DFT results

aqueous [Ru(C2O4)2(H2O)2]⁻, octahedral, doublet, ligand bound by 4 carboxyl O; ligand, in any protonation state: oxalate / B3LYP-D4/C-PCM with 12 explicit outer waters / dav(Ru–O_carboxyl) 2.044 Å / mean Ru–O(water) bond distance 2.049 Å / number of H-bonds donated to outer-shell waters 4 / number of hydrogen bonds donated to the solute by outer-shell water molecules 8
aqueous [Ru(C2H3O3)(H2O)4]²⁺ ion, octahedral, doublet, ligand bound by 1 alcohol OH and 1 carboxyl O, protonated at coordinated alcohol O; ligand, in any protonation state: glycolate / B3LYP-D4/C-PCM with 12 explicit outer waters / dav(Ru–O_carboxyl) 2.005 Å / mean bond length from Ru to the ligand's alcohol OH 2.082 Å / mean Ru–O(water) bond distance 2.057 Å / number of H-bonds donated to outer-shell waters 8 / number of hydrogen bonds donated to the solute by outer-shell water molecules 2
aqueous [Ru(C2H2O2S)(H2O)4]⁺, octahedral, doublet, ligand bound by 1 carboxyl O and 1 thiol S; ligand, in any protonation state: thioglycolate / B3LYP-D4/C-PCM with 12 explicit outer waters / dav(Ru–O_carboxyl) 2.052 Å / mean bond length from Ru to the ligand's thiol S 2.249 Å / mean Ru–O(water) bond distance 2.119 Å / number of H-bonds donated to outer-shell waters 8 / number of hydrogen bonds donated to the solute by outer-shell water molecules 6
monocation [Ru(C4H5NO4)(H2O)3]⁺ in water solution, octahedral, doublet, ligand bound by 1 amine N and 2 carboxyl O; ligand, in any protonation state: L-aspartate / B3LYP-D4/C-PCM with 12 explicit outer waters / dav(Ru–O_carboxyl) 2.015 Å / average Ru–N(amine) bond length 2.066 Å / mean Ru–O(water) bond distance 2.096 Å / number of H-bonds donated to outer-shell waters 7 / number of hydrogen bonds donated to the solute by outer-shell water molecules 5